La2YIn3S6 in C2/m, +0.75% biaxial strain in the (010) plane by r²SCAN => calculated E_g 1.65 eV
SnGeSeTe in #166, R-3m order with 12% unlike pairs by GGA-PBEsol (remark: doubtful: the cells may differ in a second way, such as a distortion that only some of them made, so their differences needn't come from the stated change) => calculated E_g 0.00 eV
VGaO2 in #166 by PBEsol+DMFT => calculated E_g 0.00 eV
InGa3P3Sb in #156 by HSE => calculated E_g 0.22 eV
NaMgScI6 in #149 by GGA-PBEsol => calculated E_g 2.21 eV
Hf6PtAl2 in #189 by r²SCAN => calculated E_g 0.00 eV
RbKPb2P2 in #156 by rev-vdW-DF2 => calculated E_g 0.52 eV
Al8P7As in Fmm2, on the lattice of Ga8P7As by HSE => calculated E_g 2.16 eV